Simulation summary

r²SCAN gives Y3RuAl5 in P-62m a volumetric mass density of 4.52 g/cm3, a cohesive energy of the solid of 4.65 eV/atom and a DOS at EF of 0.479 per eV per atom.